Relaxed structures from a DFT study of these cases:
- the reaction Hf* + DME(g) → Hf(DME)* (DME = 1,2-dimethoxyethane) at a top Hf atom (originally bonded to 6 F) on HfF4(100)
- the reaction Hf(DME)* + 4 F* → Hf vacancy + HfF4(DME)(g) (DME = 1,2-dimethoxyethane) at a top Hf atom (originally bonded to 6 F) on HfF4(100)
- the reaction Hf* + 4 F* → Hf vacancy + HfF4(g) at a top Hf atom (originally bonded to 6 F) on HfF4(100)
- the reaction Hf* + 4 F* + DME(g) → Hf vacancy + HfF4(DME)(g) (DME = 1,2-dimethoxyethane) at a top Hf atom (originally bonded to 6 F) on HfF4(100)
- the etch reaction HfF4(s) + DME(g) → HfF4(DME)(g) (DME = 1,2-dimethoxyethane) of bulk HfF4 (C2/c)
- a top Hf atom (originally bonded to 6 F) carrying 1 DME (DME = 1,2-dimethoxyethane) on HfF4(100)

They can include metastable forms and reference structures, such as a clean host or a free molecule. Learned potentials proposed many of the starting structures, and made any amorphous part.

A slab (C4F128H10Hf32O2), relaxed in r2SCAN+rVV10 with the first 54 atoms held:
176
Lattice="12.5099 0 0 -3.1301 12.1119 0 0 0 32.5" pbc="T T F"
F 6.862 3.337 6
F -0.847 4.198 6.009
F -0.958 9.393 6
F 3.844 10.254 6.009
F 12.185 1.041 6.611
F 3.534 3.062 6.595
F 4.365 7.097 6.611
F 8.224 9.118 6.595
F 9.27 5.714 6.898
F 1.45 11.769 6.898
F 7.005 0.626 7.086
F -0.815 6.682 7.086
F 9.272 3.13 7.294
F 1.452 9.186 7.294
Hf 7.364 2.529 7.61
Hf 10.753 4.718 7.566
Hf -0.456 8.585 7.61
Hf 2.933 10.774 7.566
F 1.586 2.205 8.095
F 6.276 8.261 8.095
F 4.196 5.037 8.199
F 8.885 11.093 8.199
F 5.468 2.561 8.308
F 10.158 8.617 8.308
F 11.482 2.902 8.389
F 3.661 8.958 8.389
Hf -0.117 1.059 8.47
Hf 3.429 3.119 8.461
Hf 4.573 7.115 8.47
Hf 8.118 9.175 8.461
F 7.421 4.031 8.985
F -0.319 5.206 9.028
F -0.399 10.087 8.985
F 4.371 11.262 9.028
F 1.973 4.347 9.243
F 6.662 10.404 9.243
F 10.512 0.708 9.254
F 3.602 1.217 9.28
F 8.157 1.512 9.276
F 6.129 6.044 9.302
F 2.691 6.764 9.254
F 8.292 7.274 9.28
F 0.337 7.568 9.277
F -1.691 12.1 9.302
F 9.638 5.04 9.384
F 1.818 11.096 9.384
F 0.243 1.979 10.409
F 4.248 3.604 10.396
Hf 7.881 5.522 10.368
Hf 1.084 5.927 10.354
F 4.932 8.034 10.41
F 8.938 9.661 10.396
Hf 0.06 11.578 10.368
Hf 5.774 11.983 10.354
F 7.153 0.315 11.409
F 0.612 4.202 11.449
F 6.288 4.602 11.419
F 2.782 5.402 11.412
F -0.666 6.356 11.415
F -1.535 10.652 11.412
F 7.471 11.457 11.412
F 4.665 0.401 11.496
F 2.287 0.918 11.52
F 9.429 1.51 11.525
F 8.663 3.913 11.465
F 9.35 6.441 11.514
F 6.978 6.98 11.522
F 1.62 7.569 11.509
F 0.84 9.971 11.455
F 5.3 10.259 11.452
F 0.004 0.391 12.347
Hf 0.915 2.274 12.336
Hf 4.385 4.428 12.314
F 4.694 6.447 12.348
Hf 5.605 8.324 12.335
Hf 9.078 10.483 12.308
F 2.785 3.08 12.355
F 7.472 9.141 12.369
F 5.169 2.576 12.745
F 11.419 2.573 12.711
F 3.604 8.63 12.702
F 9.852 8.626 12.739
Hf 5.957 0.711 13.104
F 7.551 2.069 13.116
Hf 9.427 2.876 13.131
F 10.339 4.753 13.083
Hf 10.653 6.768 13.121
F -0.27 8.124 13.075
Hf 1.609 8.921 13.115
F 2.51 10.811 13.056
F 0.895 3.62 13.927
F 5.688 4.776 13.945
F 5.583 9.67 13.929
F -2.123 10.816 13.923
F 4.474 11.83 13.919
F 4.016 0.517 13.978
F 9.741 0.987 14.023
F 1.618 1.22 14.03
F 8.087 4.201 14.019
F 3.172 4.901 13.959
F -0.215 5.79 13.952
F 8.721 6.584 14.022
F 1.911 7.041 14.016
F 0.257 10.233 14.007
F 7.869 10.98 13.962
F 6.288 7.271 14.055
F 6.064 1.416 15.046
F -1.711 7.516 15.046
F 2.354 9.271 15.02
F 10.178 3.198 15.059
Hf 1.445 5.27 15.087
Hf 7.148 5.692 15.117
Hf 6.119 11.328 15.053
Hf -0.658 11.736 15.082
F 2.304 3.636 16.034
F 7.045 9.725 15.995
F 8.315 0.776 16.124
F -2.441 12.1 16.133
F 6.76 3.875 16.173
F -0.173 4.426 16.152
F 8.901 5.2 16.224
F 0.525 6.83 16.182
F -1.084 9.981 16.201
F 4.552 10.478 16.159
F 1.101 11.257 16.179
F 5.431 5.954 16.29
F 2.841 1.15 16.419
F 2.839 6.033 16.382
F 7.534 7.222 16.428
F 10.585 0.003 16.459
Hf 6.878 1.98 16.965
Hf 10.464 4.111 16.982
Hf -0.922 8.063 16.984
F 3.63 8.302 16.996
Hf 2.66 10.134 16.961
F 4.878 2.418 17.123
F 9.566 8.449 17.08
F 11.515 2.284 17.162
F 6.204 0.045 17.34
F 8.795 2.88 17.27
F 10.896 6.121 17.347
F 0.959 8.982 17.282
Hf 12.032 0.441 17.827
Hf 7.628 8.84 17.821
Hf 2.87 2.676 17.857
Hf 4.186 6.532 17.911
F 3.919 4.503 18.08
F 5.798 7.826 18.101
F 8.972 10.567 18.114
F 1.297 1.193 18.373
F 1.435 3.766 18.491
F 6.524 10.247 18.522
F 6.878 2.13 18.847
F 2.849 10.03 18.829
F 10.504 4.045 18.861
F -0.99 8.237 18.853
F 2.724 6.926 19.038
H 7.726 5.414 19.239
F 8.184 7.979 19.415
F 11.169 0.709 19.469
F 3.624 2.082 19.486
H 5.584 4.011 19.506
O 5.199 6.001 19.786
H 7.829 3.914 20.184
C 5.902 4.786 20.195
C 7.4 4.926 20.177
H 9.642 6.292 20.502
H 4.562 7.846 20.457
C 5.246 7.064 20.782
H 6.263 7.432 20.868
H 5.547 4.535 21.197
O 7.825 5.66 21.296
H 9.69 4.749 21.395
C 9.242 5.747 21.363
H 4.9 6.649 21.727
H 9.481 6.288 22.276

A slab (C4F128H10Hf32O2), relaxed in r2SCAN+rVV10 with the first 54 atoms held:
176
Lattice="12.5099 0 0 -3.1301 12.1119 0 0 0 32.5" pbc="T T F"
F 6.862 3.337 6
F -0.847 4.198 6.009
F -0.958 9.393 6
F 3.844 10.254 6.009
F 12.185 1.041 6.611
F 3.534 3.062 6.595
F 4.365 7.097 6.611
F 8.224 9.118 6.595
F 9.27 5.714 6.898
F 1.45 11.769 6.898
F 7.005 0.626 7.086
F -0.815 6.682 7.086
F 9.272 3.13 7.294
F 1.452 9.186 7.294
Hf 7.364 2.529 7.61
Hf 10.753 4.718 7.566
Hf -0.456 8.585 7.61
Hf 2.933 10.774 7.566
F 1.586 2.205 8.095
F 6.276 8.261 8.095
F 4.196 5.037 8.199
F 8.885 11.093 8.199
F 5.468 2.561 8.308
F 10.158 8.617 8.308
F 11.482 2.902 8.389
F 3.661 8.958 8.389
Hf -0.117 1.059 8.47
Hf 3.429 3.119 8.461
Hf 4.573 7.115 8.47
Hf 8.118 9.175 8.461
F 7.421 4.031 8.985
F -0.319 5.206 9.028
F -0.399 10.087 8.985
F 4.371 11.262 9.028
F 1.973 4.347 9.243
F 6.662 10.404 9.243
F 10.512 0.708 9.254
F 3.602 1.217 9.28
F 8.157 1.512 9.276
F 6.129 6.044 9.302
F 2.691 6.764 9.254
F 8.292 7.274 9.28
F 0.337 7.568 9.277
F -1.691 12.1 9.302
F 9.638 5.04 9.384
F 1.818 11.096 9.384
F 0.243 1.979 10.409
F 4.248 3.604 10.396
Hf 7.881 5.522 10.368
Hf 1.084 5.927 10.354
F 4.932 8.034 10.41
F 8.938 9.661 10.396
Hf 0.06 11.578 10.368
Hf 5.774 11.983 10.354
F 7.147 0.353 11.404
F 8.64 3.866 11.405
F 6.276 4.631 11.45
F 2.795 5.403 11.421
F -0.663 6.314 11.41
F 6.965 7.031 11.412
F -1.522 10.645 11.412
F 7.484 11.476 11.399
F 4.675 0.39 11.489
F 2.292 0.929 11.517
F 0.628 4.192 11.453
F 1.655 7.565 11.499
F 0.86 9.99 11.482
F 5.298 10.275 11.468
F 9.399 1.498 11.56
F 9.301 6.434 11.575
F 0.026 0.381 12.341
Hf 0.906 2.273 12.34
Hf 4.378 4.426 12.336
Hf 5.622 8.314 12.329
F 7.469 9.174 12.335
Hf 9.086 10.483 12.295
F 2.782 3.083 12.391
F 4.695 6.455 12.416
F 11.411 2.535 12.736
F 3.609 8.639 12.708
F 9.834 8.625 12.731
F 5.167 2.559 12.765
F -0.257 8.107 12.944
F 10.402 4.731 12.954
Hf 5.962 0.693 13.1
Hf 9.403 2.922 13.113
Hf 10.657 6.777 13.135
Hf 1.611 8.9 13.121
F 2.493 10.805 13.127
F 7.536 2.095 13.244
F 8.082 4.403 13.835
F 6.602 7.191 13.843
F 4.558 11.788 13.808
F 3.954 0.478 13.91
F 0.85 3.649 13.932
F -2.108 10.814 13.929
F 7.874 10.995 13.947
F 1.604 1.245 14.044
F 5.62 4.744 13.992
F 3.134 4.899 14
F 1.844 7.005 14.034
F 5.625 9.584 13.975
F 9.759 1.039 14.067
F -0.317 5.801 14.105
F 0.243 10.133 14.097
F 8.983 6.553 14.271
F 10.102 3.312 15.042
F -1.541 7.814 14.972
F 2.387 9.202 15.035
Hf 6.134 11.337 15.016
F 6.016 1.134 15.082
Hf 1.416 5.237 15.126
Hf -0.649 11.738 15.079
Hf 7.084 5.678 15.177
F 5.081 6.574 15.642
F 6.865 3.54 15.759
F 7.062 9.802 16.036
F 0.672 0.06 16.101
F 8.303 0.721 16.114
F 2.269 3.57 16.053
F 4.554 10.438 16.133
F 1.181 11.251 16.13
F -0.166 4.394 16.243
F 0.555 6.819 16.255
F 7.53 7.342 16.31
F -1.085 10.107 16.34
F 10.581 0.045 16.45
F 8.721 5.129 16.366
F 2.878 1.096 16.456
F 2.792 5.919 16.526
Hf -0.911 8.109 16.925
Hf 2.69 10.102 16.941
Hf 6.875 1.924 16.951
F 4.884 2.434 17.026
Hf 10.398 4.136 16.984
F 10.809 6.167 17.103
F 3.538 8.209 17.08
F 9.593 8.48 17.075
F 11.439 2.321 17.221
F 6.263 5.363 17.194
F 8.797 2.819 17.315
F 0.944 9.011 17.272
F 3.115 12.103 17.435
Hf 4.522 6.398 17.593
Hf 12.03 0.471 17.798
Hf 7.677 8.86 17.806
Hf 2.93 2.664 17.864
F 5.796 7.943 17.97
F 4.011 4.464 18.12
F 9.016 10.595 18.091
F 1.278 1.276 18.344
H 1.39 6.425 18.51
F 1.583 3.814 18.609
F 6.615 10.233 18.64
F 6.808 2.225 18.816
F -0.941 8.062 18.823
F 2.798 9.963 18.837
F 10.462 4.223 18.863
H 7.214 4.89 19.073
O 3.217 6.859 19.314
F 8.147 7.834 19.337
F 3.692 1.945 19.44
C 1.772 6.895 19.409
F 11.217 0.686 19.48
H 1.446 7.929 19.486
O 5.608 6.029 19.663
C 6.637 5.058 19.972
H 4.36 8.391 20.106
H 6.173 4.127 20.299
H 1.469 6.307 20.275
C 3.911 7.453 20.438
H 7.28 5.48 20.744
C 4.926 6.431 20.854
H 3.196 7.657 21.233
H 4.446 5.553 21.302
H 5.647 6.857 21.557

A slab (C4F128H10Hf32O2), relaxed in r2SCAN+rVV10 with the first 54 atoms held:
176
Lattice="12.5099 0 0 -3.1301 12.1119 0 0 0 32.5" pbc="T T F"
F 6.862 3.337 6
F -0.847 4.198 6.009
F -0.958 9.393 6
F 3.844 10.254 6.009
F 12.185 1.041 6.611
F 3.534 3.062 6.595
F 4.365 7.097 6.611
F 8.224 9.118 6.595
F 9.27 5.714 6.898
F 1.45 11.769 6.898
F 7.005 0.626 7.086
F -0.815 6.682 7.086
F 9.272 3.13 7.294
F 1.452 9.186 7.294
Hf 7.364 2.529 7.61
Hf 10.753 4.718 7.566
Hf -0.456 8.585 7.61
Hf 2.933 10.774 7.566
F 1.586 2.205 8.095
F 6.276 8.261 8.095
F 4.196 5.037 8.199
F 8.885 11.093 8.199
F 5.468 2.561 8.308
F 10.158 8.617 8.308
F 11.482 2.902 8.389
F 3.661 8.958 8.389
Hf -0.117 1.059 8.47
Hf 3.429 3.119 8.461
Hf 4.573 7.115 8.47
Hf 8.118 9.175 8.461
F 7.421 4.031 8.985
F -0.319 5.206 9.028
F -0.399 10.087 8.985
F 4.371 11.262 9.028
F 1.973 4.347 9.243
F 6.662 10.404 9.243
F 10.512 0.708 9.254
F 3.602 1.217 9.28
F 8.157 1.512 9.276
F 6.129 6.044 9.302
F 2.691 6.764 9.254
F 8.292 7.274 9.28
F 0.337 7.568 9.277
F -1.691 12.1 9.302
F 9.638 5.04 9.384
F 1.818 11.096 9.384
F 0.243 1.979 10.409
F 4.248 3.604 10.396
Hf 7.881 5.522 10.368
Hf 1.084 5.927 10.354
F 4.932 8.034 10.41
F 8.938 9.661 10.396
Hf 0.06 11.578 10.368
Hf 5.774 11.983 10.354
F 7.155 0.322 11.411
F 6.293 4.601 11.426
F 2.782 5.403 11.404
F -0.663 6.353 11.422
F -1.536 10.642 11.408
F 7.466 11.455 11.417
F 4.669 0.405 11.492
F 2.281 0.903 11.525
F 9.428 1.509 11.529
F 8.664 3.905 11.457
F 0.609 4.203 11.451
F 9.348 6.439 11.52
F 6.977 6.979 11.523
F 1.624 7.58 11.494
F 0.841 9.978 11.458
F 5.298 10.26 11.458
F 0 0.387 12.344
Hf 0.914 2.277 12.336
F 2.786 3.066 12.322
Hf 4.384 4.425 12.309
F 4.689 6.446 12.344
Hf 5.603 8.32 12.337
Hf 9.078 10.481 12.304
F 7.468 9.139 12.366
F 11.421 2.568 12.72
F 3.605 8.636 12.709
F 9.845 8.623 12.746
F 5.173 2.578 12.756
Hf 5.956 0.708 13.105
F 7.554 2.067 13.143
Hf 9.428 2.88 13.129
F 10.353 4.748 13.068
Hf 10.654 6.766 13.13
F -0.276 8.128 13.061
Hf 1.603 8.92 13.111
F 2.504 10.813 13.069
F 0.91 3.627 13.931
F 3.157 4.866 13.921
F 5.597 9.653 13.945
F -2.123 10.817 13.916
F 4.486 11.816 13.906
F 4 0.515 13.96
F 9.751 0.985 14.026
F 1.609 1.228 14.026
F 8.091 4.229 13.99
F 5.665 4.787 13.966
F -0.226 5.799 13.987
F 8.743 6.581 14.043
F 1.901 7.038 13.977
F 0.251 10.226 14.02
F 7.873 10.962 13.976
F 6.278 7.254 14.06
F 2.34 9.264 15.027
Hf 6.123 11.324 15.048
F 6.055 1.369 15.053
F 10.175 3.208 15.056
Hf 1.472 5.281 15.096
Hf 7.14 5.684 15.131
F -1.691 7.547 15.055
Hf -0.671 11.744 15.074
F 0.68 0.007 16.11
F 8.319 0.754 16.115
F 2.305 3.685 16.098
F 6.784 3.805 16.096
F 7.022 9.757 16.061
F -0.157 4.423 16.159
F 3.036 6.074 16.161
F 0.589 6.836 16.205
F -1.107 9.987 16.212
F 4.537 10.456 16.164
F 1.079 11.284 16.171
F 8.878 5.186 16.258
F 2.842 1.186 16.393
F 7.577 7.261 16.355
F 10.582 0.016 16.469
F 5.52 5.887 16.453
Hf 2.629 10.172 16.946
Hf 6.906 1.959 16.965
Hf 10.476 4.111 16.981
Hf -0.898 8.056 16.985
F 3.478 8.323 17.118
F 11.53 2.289 17.198
F 4.92 2.403 17.168
F 9.596 8.408 17.17
F 6.204 0.049 17.312
F 8.815 2.863 17.259
F 10.92 6.116 17.311
F 0.931 9.024 17.283
Hf 12.049 0.432 17.828
Hf 7.631 8.798 17.825
Hf 2.893 2.661 17.885
Hf 4.097 6.55 17.948
F 5.748 7.934 17.916
F 3.915 4.474 18.113
F 8.979 10.553 18.079
F 1.34 1.096 18.379
H 6.38 4.418 18.351
F 2.286 6.386 18.543
F 1.409 3.638 18.569
F 6.622 10.165 18.737
F 2.704 10.17 18.835
F 6.99 2.008 18.853
F 10.466 4.083 18.862
F -0.907 8.175 18.868
C 6.406 4.697 19.396
F 8.058 7.731 19.353
F 11.207 0.677 19.487
F 3.642 2.031 19.507
O 5.605 5.89 19.503
H 7.428 4.927 19.699
O 3.902 7.753 19.886
H 1.86 8.011 19.932
H 5.978 3.9 20.002
H 5.767 8.544 20.207
C 2.68 7.984 20.635
C 5.087 7.855 20.699
C 5.66 6.47 20.821
H 6.701 6.508 21.143
H 2.776 8.945 21.135
H 2.537 7.171 21.349
H 5.076 5.833 21.493
H 4.825 8.252 21.679

A slab (C4F128H10Hf32O2), relaxed in r2SCAN+rVV10 with the first 54 atoms held:
176
Lattice="12.5099 0 0 -3.1301 12.1119 0 0 0 32.5" pbc="T T F"
F 6.862 3.337 6
F -0.847 4.198 6.009
F -0.958 9.393 6
F 3.844 10.254 6.009
F 12.185 1.041 6.611
F 3.534 3.062 6.595
F 4.365 7.097 6.611
F 8.224 9.118 6.595
F 9.27 5.714 6.898
F 1.45 11.769 6.898
F 7.005 0.626 7.086
F -0.815 6.682 7.086
F 9.272 3.13 7.294
F 1.452 9.186 7.294
Hf 7.364 2.529 7.61
Hf 10.753 4.718 7.566
Hf -0.456 8.585 7.61
Hf 2.933 10.774 7.566
F 1.586 2.205 8.095
F 6.276 8.261 8.095
F 4.196 5.037 8.199
F 8.885 11.093 8.199
F 5.468 2.561 8.308
F 10.158 8.617 8.308
F 11.482 2.902 8.389
F 3.661 8.958 8.389
Hf -0.117 1.059 8.47
Hf 3.429 3.119 8.461
Hf 4.573 7.115 8.47
Hf 8.118 9.175 8.461
F 7.421 4.031 8.985
F -0.319 5.206 9.028
F -0.399 10.087 8.985
F 4.371 11.262 9.028
F 1.973 4.347 9.243
F 6.662 10.404 9.243
F 10.512 0.708 9.254
F 3.602 1.217 9.28
F 8.157 1.512 9.276
F 6.129 6.044 9.302
F 2.691 6.764 9.254
F 8.292 7.274 9.28
F 0.337 7.568 9.277
F -1.691 12.1 9.302
F 9.638 5.04 9.384
F 1.818 11.096 9.384
F 0.243 1.979 10.409
F 4.248 3.604 10.396
Hf 7.881 5.522 10.368
Hf 1.084 5.927 10.354
F 4.932 8.034 10.41
F 8.938 9.661 10.396
Hf 0.06 11.578 10.368
Hf 5.774 11.983 10.354
F 7.153 0.312 11.409
F 0.611 4.202 11.448
F 6.286 4.602 11.419
F 2.781 5.403 11.413
F -0.665 6.355 11.417
F -1.534 10.651 11.41
F 7.47 11.458 11.411
F 4.667 0.399 11.497
F 2.288 0.918 11.521
F 9.43 1.51 11.527
F 8.659 3.913 11.467
F 9.351 6.443 11.512
F 6.979 6.979 11.522
F 1.62 7.572 11.509
F 0.841 9.977 11.468
F 5.3 10.26 11.453
F 0.005 0.39 12.345
Hf 0.914 2.275 12.335
Hf 4.384 4.428 12.313
F 4.692 6.448 12.35
Hf 5.604 8.325 12.334
Hf 9.077 10.484 12.306
F 2.785 3.08 12.354
F 7.471 9.142 12.368
F 5.167 2.575 12.749
F 11.42 2.571 12.712
F 3.604 8.633 12.702
F 9.85 8.626 12.739
Hf 5.959 0.71 13.105
F 7.55 2.069 13.112
Hf 9.429 2.875 13.132
F 10.339 4.753 13.076
Hf 10.654 6.769 13.12
F -0.271 8.125 13.072
Hf 1.611 8.919 13.124
F 2.507 10.812 13.077
F 0.895 3.626 13.924
F 5.688 4.774 13.942
F 5.584 9.665 13.931
F -2.118 10.815 13.919
F 4.482 11.828 13.914
F 4.009 0.514 13.975
F 9.74 0.99 14.03
F 1.611 1.223 14.031
F 8.087 4.193 14.028
F 3.174 4.901 13.961
F -0.224 5.792 13.965
F 8.725 6.576 14.019
F 1.907 7.039 14.011
F 6.291 7.27 14.049
F 0.263 10.217 14.038
F 7.869 10.982 13.959
F 6.071 1.408 15.044
F -1.717 7.534 15.042
F 2.375 9.254 15.037
F 10.189 3.206 15.055
Hf 1.447 5.272 15.092
Hf 7.145 5.692 15.11
Hf 6.119 11.324 15.056
Hf -0.664 11.739 15.082
F 2.296 3.645 16.039
F 7.055 9.724 15.991
F 8.314 0.767 16.128
F -2.453 12.099 16.129
F 6.744 3.878 16.179
F -0.168 4.422 16.163
F 8.888 5.196 16.232
F 0.522 6.825 16.184
F -1.093 9.996 16.217
F 4.547 10.468 16.16
F 1.105 11.277 16.181
F 5.433 5.97 16.282
F 2.822 1.153 16.415
F 2.852 6.073 16.365
F 7.555 7.231 16.404
F 10.585 0.008 16.456
Hf 6.884 1.983 16.969
Hf 10.463 4.117 16.981
Hf -0.921 8.067 16.979
Hf 2.647 10.154 16.969
F 4.881 2.361 17.114
F 3.63 8.335 17.135
F 9.568 8.451 17.104
F 11.507 2.291 17.184
F 0.957 8.98 17.248
F 8.799 2.877 17.251
F 10.892 6.128 17.331
F 6.229 0.048 17.356
Hf 12.029 0.443 17.826
Hf 7.623 8.824 17.821
Hf 2.888 2.676 17.858
Hf 4.184 6.523 17.927
F 3.955 4.469 17.986
F 5.865 7.722 18.121
F 8.942 10.568 18.122
F 1.289 1.194 18.376
F 1.468 3.771 18.515
F 6.473 10.223 18.468
H 6.719 5.088 18.583
F 6.888 2.177 18.847
F -0.965 8.237 18.848
F 2.696 10.109 18.849
F 10.465 4.072 18.86
F 2.699 6.724 19.068
F 11.153 0.686 19.469
F 3.621 2.07 19.492
F 8.177 8.035 19.461
C 6.51 5.227 19.644
O 5.194 5.814 19.747
H 6.502 4.253 20.13
H 7.255 5.897 20.072
H 4.519 10.4 20.38
O 4.663 8.405 20.701
H 3.69 6.071 21.092
C 4.778 6.099 21.111
C 4.996 9.732 21.089
H 6.08 9.886 21.064
C 5.267 7.453 21.54
H 6.364 7.524 21.485
H 5.165 5.301 21.745
H 4.622 9.936 22.099
H 4.975 7.605 22.591

A molecule (C4F4H10HfO2), relaxed in r2SCAN+rVV10:
21
C4F4H10HfO2
Hf 0.983 -0.658 1.278
F 1.342 0.176 2.958
F 1.889 -2.338 1.242
F 2.212 0.377 0.177
F -0.816 -1.311 1.639
O 0.101 -1.09 -0.856
C -0.261 -2.459 -1.099
C -0.974 -0.191 -1.158
C -0.524 1.194 -0.791
O -0.282 1.21 0.622
C 0.233 2.478 1.063
H 0.608 -3.06 -0.848
H -1.104 -2.737 -0.464
H -0.514 -2.578 -2.154
H -1.855 -0.481 -0.577
H -1.198 -0.243 -2.227
H 0.402 1.454 -1.314
H -1.306 1.921 -1.031
H 1.184 2.683 0.568
H 0.38 2.398 2.136
H -0.498 3.257 0.836
